monoclinic Co2Zn (11-1) (P21/m, monoclinic), slab: large
functional: DFT-r2SCAN
E_ads(O) from r2SCAN: -0.27 eV